Crystal & Space group & Method & Remark & Result & measured \\
\hline
zirconium niobium oxide Zr$_{3}$NbO$_{8}$ & #47 & DFT (r2SCAN) & - & ρ 6.325 g/cm^3; ⟨d$_{NN}$⟩ 2.180 angstrom; lattice parameter a 3.585 angstrom; lattice constant b 5.050 angstrom; cell parameter along the c axis 7.172 angstrom; average distance from the Nb site to its 8 nearest neighbors 2.170 angstrom & - \\
Co (cobalt) & #225 & DFT-PBEsol & doubtful & ρ 9.440 g/cm^3 & density 8.8 g/cm³ (fcc, 298 K) \\